crystal; symmetry; case; method; result; expt.
GeB2Se5; #15; -; r2SCAN+rVV10; formation enthalpy -0.14 eV/atom; -
intermetallic Ta7Re3Au; #107; -; DFT (r2SCAN); cell volume per atom 17.0 Å³/atom; -
BiSeO2; P4/nmm; -; r2SCAN+rVV10; formation enthalpy -0.85 eV/atom; -
aluminum titanium molybdenum sulfide (AlTi4Mo16S32); #215; double counting: fixed, bands: r2scan, kelvin: 600; r2SCAN+DMFT at 600 K with a fixed double counting, paramagnetic; "energy gap from paramagnetic DMFT 0.0 eV; largest long-lived local moment along one axis in paramagnetic DMFT 0.79 Bohr magnetons; largest instantaneous local magnetic moment along one axis from DMFT 1.67 Bohr magnetons"; -
niobium vanadium oxide (Nb9VO25); #2; -; r2SCAN+rVV10; net spin moment 0.00 μB/atom; -
Ag2ZnSb; P2/m; -; r2SCAN+rVV10; formation enthalpy 0.00 eV/atom; -
cubic SrF2; Fm-3m; -; DFT (r2SCAN); formation enthalpy -4.24 eV/atom; formation enthalpy = -1216.3 kJ/mol, or -4.202 eV/atom (298 K)
tungsten disilicide; #62; (0 1 1) face; DFT (r2SCAN); specific surface energy 2.44 J m-2; -
Mn2VS4; Imma; -; DFT (r2SCAN); formation enthalpy -1.07 eV/atom; -
bismuth platinum oxide (BiPtO4); #60; -; r2SCAN+rVV10; "crystal density 9.83 g cm⁻³; decomposition energy (negative if stable) 78 meV/atom; cohesion energy 4.27 eV/atom; DOS at E_F 0.24 per eV per atom"; -
cobalt tantalate; #136; -; r2SCAN+U; "crystal density 8.31 g cm⁻³; decomposition energy (negative if stable) -42 meV/atom"; -
zirconium aluminum germanide (Zr6AlGe); #210; -; DFT (r2SCAN); formation enthalpy -0.32 eV/atom; -
BaBiSnF7; P212121; -; r2SCAN+rVV10; net spin moment 0.00 μB/atom; -
GeMoO4; P2/c; -; DFT (r2SCAN); "crystal density 6.42 g cm⁻³; decomposition energy (negative if stable) 61 meV/atom; cohesion energy 5.38 eV/atom"; -
sodium chromium fluoride (Na3CrF5); #8; -; r2SCANh; net spin moment 0.00 μB/atom; -
Cs2AgScF6; Fm-3m; (110) surface; DFT (r2SCAN); VBM depth below vacuum 6.29 eV; -